At the DFT-PBEsol level, hexagonal Ga2CO in P-6m2 shows a bulk modulus of 154 GPa. At the DFT-PBE level, LuNi2B2C in I4/mmm shows a density of states within about 0.2 eV of the Fermi level of 0.480 states/eV per atom. At the GW (G₀W₀@PBE) level, CsCl-type CsBr in Pm-3m (on the lattice of CsAu) shows a computed band gap of 6.61 eV. In the lab, unstrained CsBr (CsCl type, Pm-3m) shows a band gap of 7.3 eV (mostly low-temperature values). According to DFT-HSE06, cubic Cu2O in Pn-3m has a computed smallest direct gap of 2.133 eV. In the lab, it shows a band gap of 2.1 eV (298 K). According to rSCAN, CsSr2AsI2 in P-6m2 has a volume of 41.3 Å³/atom. According to DFT-PBEsol, orthorhombic BaSrRu2O6 in Amm2 (-0.5% uniaxial strain along [001]) has a volume of 12.5 Å³/atom. According to RPBE, tetragonal LaYAl2O6 in P4/mmm has a mean electron mass of 0.55 m_e. At the DFT-PBE level, orthorhombic CaPbTi2O5S in Amm2 (at 10 GPa) shows a lattice constant a of 3.587 Å, a lattice constant b of 8.409 Å, a lattice constant c of 9.085 Å, a density of 5.515 g/cm³, a mean distance to the nearest neighbour of 1.999 Å and a shortest distance from Ti to its first shell of neighbours of 1.744 Å. At the DFT-PBE level, tetragonal DyY2O4Cl in P4/mmm shows a lattice constant a of 3.917 Å, a lattice constant c of 9.011 Å, a density of 5.282 g/cm³ and a mean distance to the nearest neighbour of 2.362 Å. According to DFT-r2SCAN, ZrNb3 in P2/m has a density of states within about 0.2 eV of the Fermi level of 1.400 states/eV per atom and a mean Fermi velocity of 3.715 10⁵ m/s. According to rVV10, hexagonal TaWS4 in P-6m2 has a lattice constant a of 3.289 Å, a lattice constant c of 12.37 Å, a density of 7.066 g/cm³ and a mean distance to the nearest neighbour of 2.469 Å. According to r²SCAN+rVV10, trigonal ordered In0.75Ga0.25Se in P3m1 has a mean electron mass of 0.11 m_e.